formula & symmetry & functional & direction-averaged CLTE at 300 K (full QHA with r2SCAN) [10⁻⁶/K] & fraction of the positive contribution to thermal expansion canceled by modes with negative Grüneisen parameters at 300 K (r2SCAN) [%] \\
\hline
DyP & Fm-3m & r²SCAN & 9.2 & 0.00 \\